[r2SCAN+rVV10] stepped silicon (001)-(2×1) surface, nonrebonded SB edge structure, all other surface sites capped by H, reaction AsH3(g) → AsH2* + H* (dissociative adsorption) at two neighbouring atoms of a step's edge (bare Si and bare Si), periodic surface cell, 4.73 nm² (remark: this method missed its lab check on barriers; a spin crossing wasn't calculated): Ea from the adsorbed state = 0.08 eV, transition state energy with respect to the isolated reactants = -0.55 eV, Ea,rev = 2.03 eV
[HSE06-D3(BJ)//r2SCAN+rVV10 with a CCSD(T) cluster correction] amorphous SiO2 slab with 4.1 Si-bound CH3 groups per nm² of surface, etch step (*O)3Si(CH3) + HF(g) + HF(g) → (*O)3SiF + CH4(g) + HF(g) (HF replacing CH3, with a second HF as the proton's relay), four-coordinate Si site, Si-O = 1.62/1.64/1.67 Å and Si-C = 1.85 Å in the initial state, 1.85 Å bond dissociates, 1.45 nm² periodic cell (remark: r2SCAN+rVV10 missed its lab check on barriers; may include the release of crowding strain; one patch of a glass that a learned potential made; one site of one small amorphous model): Ea (from the adsorbed state) = 2.67 eV, barrier height relative to the separated reactants = 1.90 eV, ΔE‡_rev (adsorbed products → TS) = 3.95 eV
[HSE06-D3(BJ)//r2SCAN+rVV10] Si0.5Ge0.5(100)(2×1) with one H per dimer atom, etch step H2O2(g) → H2O (near the surface, with no covalent bond to it) + O (on its neighbour Si and a further Si), with the surface's Si-Si parted (the first reaction of H2O2 near the Ge-Si back bond of (*Si)2(*SiH)GeH), at a site where one Si atom starts bonded to Si at 2.35, Ge at 2.38, Ge at 2.40, Ge at 2.41 Å, 1.22 nm² cell (remark: r2SCAN+rVV10 missed its lab check on barriers; another bond may react more easily; one random arrangement of the alloy): Ea from the adsorbed state = 1.02 eV, TS energy relative to separated reactants = 0.75 eV, reverse reaction barrier = 5.66 eV, largest cumulative energy rise between any state and a later one on the reaction pathway = 1.02 eV